Simulation summary

| Crystal | Symmetry | System | Theory | Remark | Result |
|---|---|---|---|---|---|
| Mo2AlC | R3m | (11-20) surface, 9.0 Å film | DFT-r2SCAN | - | computed electronic band gap 0.0 eV |
| monoclinic IrLaO4 | P21/c | (001) slab, 3.7 Å thick | DFT-PBEsol | - | γ_surf 0.9 J/m² |
| Lu4Se3S | Pm-3m | neutral Lu vacancy (next to 6 Se), 32-atom cell, from the pure elements | DFT-PBEsol | - | energy of formation -0.2 eV |
| tetragonal Mo3Ta3C4 | P4mm | (110) slab, 4.4 Å thick | DFT-r2SCAN | - | WF 3.6 eV |
| tetragonal NiPdGe | P4/nmm | tin substituting for germanium, site fraction 1/8 | WC | - | density of states within about 0.4 eV of the Fermi energy 0.244 states/eV per atom |
| monoclinic In2TlRbCl4 | P2/m | - | DFT-r2SCAN | - | enthalpy of formation -1.3 eV atom⁻¹ |
| rhombohedral TiW2Si2C5 | R3m | neutral silicon vacancy (site 2 of 2), 40 atoms per supercell | DFT-r2SCAN | - | density of states within about 0.4 eV of the Fermi energy 0.323 states/eV per atom |
| trigonal Sn2InPd2Au | P-3m1 | (10-10) slab, 4.0 Å thick | DFT-HSE06 | doubtful | WF 4.4 eV |
| tetragonal CuNi2Ti | P4/mmm | - | DFT-HSE06 | - | computed electronic band gap 0.0 eV |
| triclinic Cd3ZnHgSTe4 | P1 | - | GAM | - | ΔE_mix vs. I-4 HgZn4STe4 and I-4 HgCd4STe4 1.139 meV/atom |
| orthorhombic Ga2IrZr | Cmcm | (110) slab, 7.7 Å thick | DFT-r2SCAN | - | density of states within about 0.2 eV of the Fermi energy 0.471 states/eV per atom |
| RbK4F5 | - | (110) film, about 11 Å thick ({321} on the underlying cubic axes), with Tl for the outermost K | DFT (LDA) | - | ionization potential 6.5 eV |